Compound & Symmetry & Functional & Result \\
\hline
SnHgAg$_2$Te$_3$S & Cm, No. 8 & GW (G0W0@HSE06) & calculated smallest direct gap 0.73 eV; quasiparticle renormalization factor Z at the VBM 0.75; quasiparticle weight at the conduction band minimum 0.76; bandgap calculated with spin–orbit coupling (SOC) 0.59 eV; calculated spin-orbit-corrected direct band-gap energy 0.61 eV \\
BiPbRbBr$_6$ & P$\bar{3}$1c, No. 163 & HSE06 & calculated smallest direct gap 3.87 eV; bandgap calculated with spin–orbit coupling (SOC) 2.96 eV; calculated spin-orbit-corrected direct band-gap energy 2.98 eV \\
InBiCl$_6$ & C2, No. 5 & r²SCAN+rVV10 & calculated smallest direct gap 4.10 eV; bandgap calculated with spin–orbit coupling (SOC) 3.12 eV \\
Ag1 Mn1 S4 Sn1 & Imma, orthorhombic & HSE06 & calculated smallest direct gap 0.86 eV; bandgap calculated with spin–orbit coupling (SOC) 0.72 eV \\
ZrMnBa$_2$S$_6$ & P2$_1$/c, No. 14 & HSE06 & calculated smallest direct gap 0.13 eV \\
In$_4$SbAs$_3$ & P$\bar{4}$3m, No. 215 & GW (G0W0@HSE06) & calculated smallest direct gap 0.20 eV; quasiparticle renormalization factor Z at the VBM 0.74; quasiparticle weight at the conduction band minimum 0.76 \\
FeYF$_6$ & Fm$\bar{3}$m, No. 225 & HSE06 & calculated smallest direct gap 5.70 eV \\
GdPSe2S2 & P-1 & HSE06 & calculated smallest direct gap 2.73 eV \\